PBEsol gives Sr₂CdSb₂ in #36 an average electron effective mass of 0.26 mₑ.
HISS+SOC predicts that a Cd₃S₂Te(11-20) slab in #156 (4.3 Å film) has a calculated bandgap of 3.25 eV.
r2SCAN+rVV10 gives a neutral Rh vacancy (site 1 of 2) in Ti2MnFeRh2Al2 in P-4m2 (32-atom cell, from the pure elements) (remark: doubtful) an energy of formation of 3.42 eV.
r2SCAN predicts that Cu₂Sb₂Se₅ in #12 (remark: doubtful: it includes the strain energy of another functional's geometry) has an E_f of -0.17 eV atom⁻¹.
HSE06 gives a neutral Bi-site vacancy in Nb₂Co₂GaBi in #122 (24-atom cell) a calculated maximum gap around the Fermi energy of 0.393 eV and a calculated energy gap between occupied and unoccupied states of 0.000 eV.
HSE06 gives a (001) film of IrBiO4 (about 7 Å thick (on the ordered crystal's own axes)) a work function Φ of 5.58 eV.
AM05 predicts that a TiPt₅(100) slab in #65 (9.7 Å film) has a density of electronic states g(E) within roughly 0.2 eV on either side of the Fermi level of 0.809 states/eV per atom.
HSE06 gives the (101) surface of LaRhAsF in P4/nmm (10.9 Å film) (remark: doubtful: it includes the strain energy of another functional's geometry) a specific surface energy of 1.04 J/m².
SevenNet-l3i5+D3(BJ) (machine-learned potential) predicts that a neutral Se-site vacancy (site 2 of 3) in ordered InSe₀.₇₅S₀.₂₅ in #164 (48-atom cell, from the pure elements) has an energy of formation of 2.00 eV.
PBEsol gives Ca incorporated on the Mg sublattice (next to 8 Pt and 4 Zn) in ordered Mg₀.₇₅Zn₀.₂₅Pt in #12 (1 in 12) a density of electronic states g(E) within roughly 0.4 eV on either side of the Fermi level of 0.256 states/eV per atom.
PBEsol predicts that Pd incorporated on the B sublattice (site 2 of 4) in β-B₃Si (1 in 24) has a ΔE_sub of 3.79 eV.
PBEsol predicts that Co substituting for Ni in Zr2NiAl8 in P4/mmm (1 in 4) has a ΔE_sub of -0.15 eV.